DFT results

Formula  Case  Theory  Rise of the MoCl2 (at 159.54 fs) [Å]  Rise of the MoCl2 (at 199.58 fs) [Å]  Rise of the MoCl2 (at 242.05 fs) [Å]  Rise of the MoCl2 (at 297.26 fs) [Å]
single layer of MoS₂, modified by S→Cl substitution at 2.9 per nm²  recoil ejection of MoCl2 from the surface, kick along the outward normal to the group MoCl2 as a whole with ligands that it shared with its neighbours, which has 4 Mo-S and 4 Cl-Mo bonds to the surface and whose Mo lies 1.90 Å below the highest atom, 1.40 nm² cell at 0 K, one trajectory after a recoil of 13.12 eV  r2SCAN molecular dynamics  3.55  4.04  4.50  5.03